Relaxed structures from a DFT study of the reaction Si3H8* → SiH3SiHSiH3* + H* on Si-terminated NiSi2(111) precovered with 7.8 CO per nm²

They can include metastable forms and reference structures, such as a clean host or a free molecule. Learned potentials proposed many of the starting structures, and made any amorphous part.

A slab (C9Ni36O9Si72), relaxed in rev-vdW-DF2 with the first 54 atoms held:
126
Lattice="11.5344 0 0 -5.7672 9.9891 0 0 0 30" pbc="T T F"
Si 0 2.22 6
Si 3.845 2.22 6
Si 7.69 2.22 6
Si -1.922 5.55 6
Si 1.922 5.55 6
Si 5.767 5.55 6
Si -3.845 8.879 6
Si 0 8.879 6
Si 3.845 8.879 6
Ni 1.922 1.11 6.785
Ni 5.767 1.11 6.785
Ni 9.612 1.11 6.785
Ni 0 4.44 6.785
Ni 3.845 4.44 6.785
Ni 7.69 4.44 6.785
Ni -1.922 7.769 6.785
Ni 1.922 7.769 6.785
Ni 5.767 7.769 6.785
Si 0 0 7.57
Si 3.845 0 7.57
Si 7.69 0 7.57
Si -1.922 3.33 7.57
Si 1.922 3.33 7.57
Si 5.767 3.33 7.57
Si -3.845 6.659 7.57
Si 0 6.659 7.57
Si 3.845 6.659 7.57
Si 1.922 1.11 9.139
Si 5.767 1.11 9.139
Si 9.612 1.11 9.139
Si 0 4.44 9.139
Si 3.845 4.44 9.139
Si 7.69 4.44 9.139
Si -1.922 7.769 9.139
Si 1.922 7.769 9.139
Si 5.767 7.769 9.139
Ni 0 0 9.924
Ni 3.845 0 9.924
Ni 7.69 0 9.924
Ni -1.922 3.33 9.924
Ni 1.922 3.33 9.924
Ni 5.767 3.33 9.924
Ni -3.845 6.659 9.924
Ni 0 6.659 9.924
Ni 3.845 6.659 9.924
Si 0 2.22 10.709
Si 3.845 2.22 10.709
Si 7.69 2.22 10.709
Si -1.922 5.55 10.709
Si 1.922 5.55 10.709
Si 5.767 5.55 10.709
Si -3.845 8.879 10.709
Si 0 8.879 10.709
Si 3.845 8.879 10.709
Si 7.688 0.003 12.292
Si -1.875 3.34 12.286
Si 1.964 3.308 12.271
Si 5.805 3.329 12.275
Si 0.034 6.645 12.267
Si 3.866 6.65 12.27
Si -3.821 6.657 12.27
Si -1.902 9.968 12.274
Si 5.773 9.972 12.279
Ni -3.833 8.868 13.042
Ni 3.826 8.871 13.049
Ni 0.047 2.193 13.06
Ni 3.893 2.199 13.058
Ni 7.743 2.25 13.056
Ni 1.955 5.526 13.057
Ni -1.891 5.582 13.076
Ni 5.794 5.552 13.065
Ni -0.007 8.843 13.092
Si 5.829 1.103 13.813
Si 0.032 4.415 13.822
Si 3.889 4.415 13.84
Si 5.758 7.774 13.823
Si 1.991 1.089 13.88
Si 9.645 1.1 13.876
Si 7.719 4.473 13.888
Si 1.924 7.727 13.886
Si -1.933 7.776 13.959
Si 0.139 2.122 15.408
Si 3.938 2.204 15.446
Si 7.778 2.324 15.412
Si -1.825 5.514 15.421
Si 2.046 5.462 15.423
Si 5.784 5.527 15.45
Si 3.755 8.843 15.404
Si -3.885 8.879 15.412
Si 0.069 8.826 15.454
Ni 5.904 1.078 16.077
Ni 0.075 4.357 16.108
Ni 5.711 7.791 16.101
Ni 9.671 1.101 16.192
Ni 3.935 4.375 16.165
Ni 2.045 1.056 16.262
Ni 7.758 4.521 16.255
Ni 1.911 7.676 16.281
Ni -1.95 7.786 16.359
Si 3.994 0.034 16.849
Si 0.08 6.484 16.867
Si 7.608 6.72 16.856
Si 1.988 3.32 17
Si 5.846 3.275 17.002
Si 3.897 6.587 16.984
Si 7.765 0.46 17.238
Si 5.367 9.736 17.247
Si -1.415 3.043 17.255
C 1.287 0.444 17.98
C 8.664 4.161 17.975
C 1.829 8.623 18.024
C -1.156 7.228 18.111
C 4.369 0.328 18.66
C 7.222 6.936 18.677
C 7.549 1.542 18.85
C -0.359 2.796 18.877
C 4.594 9.169 18.925
O 1.715 0.338 19.093
O 8.532 4.572 19.089
O 1.602 8.313 19.149
O -1.386 7.348 19.267
O 4.679 0.445 19.759
O 7.023 7.194 19.777
O 7.418 1.54 19.998
O -0.266 3.013 20.007
O 4.666 9.078 20.072
